Calculated properties

[HSE] Li2O (Pnma, No. 62), (010) surface plane, thickness t = 4.6 Å: mean distance to the nearest neighbour = 1.810 Å, distance between the film's outermost nuclei = 4.133 Å, shortest distance between two atoms = 1.759 Å
[r²SCAN] Zr5In (Cmmm, No. 65), (100) surface plane, thickness t = 8.8 Å: mean distance to the nearest neighbour = 3.042 Å, distance between the film's outermost nuclei = 6.928 Å, shortest distance between two atoms = 3.017 Å
[GGA-PBEsol] SrS3, (100) slab, about 13 Å thick, with oxygen in place of the outermost sulfur: mean distance to the nearest neighbour = 2.136 Å, distance from a replaced site to the nearest atom of the rest of the film = 1.609 Å
[HSE] Y2S3 (Pnma, No. 62), (010) surface plane, thickness t = 3.8 Å: mean distance to the nearest neighbour = 2.603 Å, distance between the film's outermost nuclei = 3.074 Å, shortest distance between two atoms = 2.569 Å
[r²SCAN] Cu2SiTe3 (Imm2, No. 44), (100) surface plane, thickness t = 4.2 Å: mean distance to the nearest neighbour = 2.467 Å, distance between the film's outermost nuclei = 2.705 Å, shortest distance between two atoms = 2.434 Å
[HSE] InAl2As3 (Cc), (010) surface, 6.2 Å film: mean distance to the nearest neighbour = 2.465 Å, distance between the film's outermost nuclei = 4.465 Å, shortest distance between two atoms = 2.413 Å
[HSE] MgCdS2 (Pmmn, No. 59), (010) surface plane, thickness t = 15.9 Å: mean distance to the nearest neighbour = 2.608 Å, distance between the film's outermost nuclei = 13.48 Å, shortest distance between two atoms = 2.500 Å
[r²SCAN] InCrO2 (R-3m, No. 166), (11-20) surface plane, thickness t = 6.0 Å: mean distance to the nearest neighbour = 1.993 Å, distance between the film's outermost nuclei = 4.458 Å, shortest distance between two atoms = 1.871 Å